Calculated properties

At the DFT-r2SCAN level, orthorhombic CsPaMoO<sub>6</sub> (Imma, No. 74) shows an effective mass of electrons of 1.10 m0.